DFT results

Compound, Space group, Functional, Result
KLaFeAmO6, F-43m, r2SCAN+U, size of the spin moment per iron atom with spin-orbit interaction included 3.86 Bohr magnetons; size of the spin moment per americium atom with spin-orbit interaction included 3.90 Bohr magnetons; net spin moment with SOC 8.84 μB per formula unit
KRu2O8, C2/m, HSE06, calculated bandgap energy 0.0 eV